Simulation summary

According to a collision-limit estimate on PBE0-D3(BJ), the gas-phase reaction Mo(NEt2)4 → Mo(NEt2)3 + NEt2 (remark: not checked against measurements) has a log10 of an upper bound on the high-pressure rate constant in s⁻¹ (200 °C) of -6.7, a log10 of an upper bound on the high-pressure rate constant in s⁻¹ (300 °C) of -1.8 and a log10 of an upper bound on the high-pressure rate constant in s⁻¹ (400 °C) of 1.7.

According to DFT-r2SCAN, a free-standing 0.71 nm thick (111) film of Al3Sc (Pm-3m) (3 atomic layers, with 3.5 H atoms/nm² adsorbed in an ordered layer on the top face) (remark: this method missed its lab check on elements' work functions) has a work function (mean of the top and bottom faces) of 4.21 eV.

At the DFT-HSE06 level, the point defect Clᵢ in 4H-SiC (#186) (remark: a lower state may be missing; this method missed its lab check) shows a highest stable charge of 1 e and a lowest stable charge of -1 e.

At the rev-vdW-DF2 level, the elementary step CCHCH₂CHCCH₂CH₂CHO* + O* → CCHCH₂CCCH₂CH₂CHO* + OH* on Ru(0001) (remark: not checked against measurements) shows a reaction energy (each species adsorbed separately) of -0.03 eV.

At the PBEsol on rescaled r2SCAN cells level, amorphous Mo₃₆Si₁₈N₄₆ (nonmagnetic calculation) (remark: not checked against measurements; a learned potential made the glass) shows a density of 6.67 g/cm³.

According to ωB97M-V//ωB97X-D3(BJ), the gas-phase dissociation GaMeF2⁻ → GaF2⁻ + CH3 (remark: not checked against measurements) has a dissociation energy at 0 K of 1.21 eV.

According to HSE06-D3(BJ)//r2SCAN+rVV10, the reaction O-WF5* + AlEt3 → O-WEtF4* + AlEt2F (ligand swap with a co-reactant; following O-H* + WF6 → O-WF5* + HF; the grafted W is bonded to one O of the surface) on α-cristobalite SiO2(101) with 4.9 single silanols per nm² (1.63 nm² cell) (remark: not checked against measurements) has an adsorption energy before reaction (negative if bound) of -1.32 eV, a reaction energy (from the separated reactants to the separated products) of -0.54 eV, a reaction energy (from the separated reactants to the separated products, at the best site found) of -0.65 eV, a reaction energy (from the separated reactants to the adsorbed products, before desorption) of -2.04 eV and a desorption energy of the gaseous product of 1.49 eV.

According to DFT-r2SCAN, an O atom (bonded to 2 In, 1 Ga and 1 Zn; 2.98 Å from the defect) at an O vacancy (charge 0; the missing O was bonded to 1 In, 2 Ga and 1 Zn; nearest metals Ga at 1.7 Å, Ga at 1.7 Å, Zn at 1.8 Å, In at 2.7 Å and Ga at 3.2 Å) in amorphous In-Ga-Zn oxide (In:Ga:Zn = 1:3:6) (remark: not checked against measurements; a learned potential made the glass; with the core hole its sign may differ) has an initial-state O 1s binding-energy shift (relative to its element's mean in the defect-free film) of 0.62 eV and an initial-state O 1s binding-energy shift (relative to the same atom without the defect) of -0.03 eV.

According to ωB97M-V//r2SCAN+rVV10, acetic acid adsorbed on bare monoclinic ZrO2(-111) (coverage 0.75 per nm², reacted: split into C2H3O2 (on Zr) and H (on O), 1 O-H bond opened) (remark: other products may be lower) has a reactive adsorption energy from the gas (negative if exothermic) of -2.93 eV.

According to DFT-HSE06, the point defect Si_Al in zinc-blende AlP (#216) (remark: a further charge may be stable; this method missed its lab check) has a highest stable charge of 1 e and a lowest stable charge of 0.00 e.

According to r2SCAN-D4//PBE0-D3(BJ), the gas-phase reaction AlH2(CH3) → AlH + CH4 (remark: not checked against measurements) has a reaction enthalpy at 298 K of 130.0 kJ/mol.

At the PBEsol ΔSCF on r2SCAN+rVV10 geometries level, an O atom (bonded to C, and to Zn of the surface) of intact adsorbed acetic acid on hydroxyl-terminated wurtzite ZnO(0001) with bridging OH at a surface density of 5.6 nm⁻² (adsorbate coverage of 0.92 per nm²) (remark: the slab has an unscreened polarization field; the slab's own field lowers the top's lines by roughly 0.2 eV against the substrate's; at best metastable, as a reacted form is lower; a bond of the surface opens) shows a core-level O 1s binding energy (from the vacuum level of the adsorbate-free surface, calibrated to one measured line) of 533.93 eV and a core-level O 1s binding-energy shift (relative to the substrate's own line) of 0.40 eV.